| Crystal | Space group | Case | Functional | Remark | Result |
|---|---|---|---|---|---|
| Mg$_{3}$CdTe$_{4}$ | P-43m | hafnium atom occupying a cadmium lattice site (HfCd), an ordered alloy | r²SCAN+rVV10 | the spin is unsure | unpaired-electron count n$_{unp}$ at a net charge of +2 0.0; unpaired-electron count n$_{unp}$ at a net charge of +1 1; unpaired-electron count n$_{unp}$ at a net charge of 0 2; on-site magnetic moment of Hf in the +1 charge state, integrated over the PAW sphere 0.64 μB; on-site magnetic moment of Hf in the 0 charge state, integrated over the PAW sphere 1.15 μB |
| ordered inverse spinel zinc orthostannate | P4$_{1}$22 | interstitial gold atom ($\mathrm{Au_{i}}$) | DFT (r2SCAN) | the spin is unsure; a lower state may be missing | unpaired-electron count n$_{unp}$ at a net charge of +1 0.0 |
| rhombohedral LaAlO3 | R-3c | interstitial Ru | DFT (r2SCAN) | the spin is unsure; a lower state may be missing | unpaired-electron count n$_{unp}$ at a net charge of 0 0.0; on-site magnetic moment of Ru in the +6 charge state, integrated over the PAW sphere 0.77 μB; on-site magnetic moment of Ru in the +5 charge state, integrated over the PAW sphere 0.56 μB; on-site magnetic moment of Ru in the +3 charge state, integrated over the PAW sphere 1.98 μB; on-site magnetic moment of Ru in the +2 charge state, integrated over the PAW sphere 1.49 μB; on-site magnetic moment of Ru in the +1 charge state, integrated over the PAW sphere 0.84 μB |
| InAl$_{3}$As$_{4}$ | P-43m | bismuth atom occupying an indium lattice site (BiIn), an ordered alloy | DFT (r2SCAN) | - | unpaired-electron count n$_{unp}$ at a net charge of +2 0.0; unpaired-electron count n$_{unp}$ at a net charge of +1 1; unpaired-electron count n$_{unp}$ at a net charge of 0 0.0; on-site magnetic moment of Bi in the +1 charge state, integrated over the PAW sphere -0.01 μB |
| Ga$_{3}$AlP$_{4}$ | P-43m | platinum atom occupying an aluminum lattice site (PtAl), an ordered alloy | DFT (r2SCAN) | the spin is unsure | unpaired-electron count n$_{unp}$ at a net charge of +2 1; unpaired-electron count n$_{unp}$ at a net charge of -2 1; unpaired-electron count n$_{unp}$ at a net charge of -3 0.0; on-site magnetic moment of Pt in the +2 charge state, integrated over the PAW sphere 0.24 μB; on-site magnetic moment of Pt in the -2 charge state, integrated over the PAW sphere 0.33 μB |
| Zn4SeS3 | P-43m | interstitial Cr, an ordered alloy | DFT (r2SCAN) | a lower state may be missing | unpaired-electron count n$_{unp}$ at a net charge of +3 3; unpaired-electron count n$_{unp}$ at a net charge of +2 4; unpaired-electron count n$_{unp}$ at a net charge of +1 5; unpaired-electron count n$_{unp}$ at a net charge of 0 4; on-site magnetic moment of Cr in the +3 charge state, integrated over the PAW sphere 2.83 μB; on-site magnetic moment of Cr in the +2 charge state, integrated over the PAW sphere 3.37 μB |
| MgZnSe$_{2}$ | P-4m2 | arsenic atom occupying a magnesium lattice site (AsMg), an ordered alloy | r²SCAN+rVV10 | - | unpaired-electron count n$_{unp}$ at a net charge of +2 1; unpaired-electron count n$_{unp}$ at a net charge of +1 0.0; unpaired-electron count n$_{unp}$ at a net charge of 0 1; unpaired-electron count n$_{unp}$ at a net charge of -1 0.0; on-site magnetic moment of As in the +2 charge state, integrated over the PAW sphere 0.08 μB; on-site magnetic moment of As in the 0 charge state, integrated over the PAW sphere 0.34 μB |
| Al$_{4}$Sb$_{3}$As | P-43m | interstitial carbon atom ($\mathrm{C_{i}}$), an ordered alloy | r²SCAN+rVV10 | the spin is unsure; a lower state may be missing | unpaired-electron count n$_{unp}$ at a net charge of +1 1; unpaired-electron count n$_{unp}$ at a net charge of 0 0.0; unpaired-electron count n$_{unp}$ at a net charge of -1 1; unpaired-electron count n$_{unp}$ at a net charge of -2 0.0; on-site magnetic moment of C in the +1 charge state, integrated over the PAW sphere 0.30 μB; on-site magnetic moment of C in the -1 charge state, integrated over the PAW sphere 0.07 μB |